CGe5Si2 (P3m1, no. 156), -1% (0001) biaxial strain by GFN1-xTB (tight binding) → N(E) within ~0.2 eV of EF 0.154 states/eV per atom, energy relative to the unstrained structure 2.169 meV atom⁻¹, mean in-plane stress σ∥ (positive = tensile) -1.703 GPa
AlMnRuTa (F-43m, no. 216), -0.5% (001) biaxial strain by r²SCAN → N(E) within ~0.2 eV of EF 0.726 states/eV per atom, avg. Fermi velocity vF 2.275 10⁵ m/s, spin polarization near EF -96.15 %, highest spin moment of any atom 1.120 μ_B
Cu5NiSn2 (Amm2, no. 38) by PET-OMat-S (machine-learned potential) → B0 114 GPa
TiTa2NbO8 (Cmmm) by optB88-vdW → N(E) within ~0.4 eV of EF 0.550 states/eV per atom